Compound  Symmetry  Theory  Remark  Mean atomic volume [Å^3/atom]
Cs₂PbF₂I₄  I4/mmm, no. 139  SevenNet-l3i5 (machine-learned potential)  doubtful: it relaxed to a cell whose proportions differ from the given one's by over 8%  44.0